Calculated properties

CsCl-type ScIr, spin-orbit: if heavy by the Boltzmann equation for a metal (r2SCAN, scaled by Ziman's formula, with PBEsol's spin-orbit correction) => r2SCAN Ziman electron-phonon resistivity at 77 K, SOC-corrected where applicable 0.77 micro-ohm cm
LaIr2B2 in #70, spin-orbit: if heavy by the Boltzmann equation for a metal (r2SCAN, scaled by Ziman's formula, with PBEsol's spin-orbit correction) => r2SCAN Ziman electron-phonon resistivity at 77 K, SOC-corrected where applicable 9.53 micro-ohm cm
CaAuIn2 in Cmcm by the Boltzmann equation for a metal (r2SCAN, scaled by Ziman's formula, with PBEsol's spin-orbit correction) => r2SCAN Ziman electron-phonon resistivity at 77 K, SOC-corrected where applicable 3.53 micro-ohm cm
Sn2Te3 in R-3m by the Boltzmann equation for a metal (r2SCAN, scaled by Ziman's formula, with PBEsol's spin-orbit correction) => r2SCAN Ziman electron-phonon resistivity at 77 K, SOC-corrected where applicable 19.26 micro-ohm cm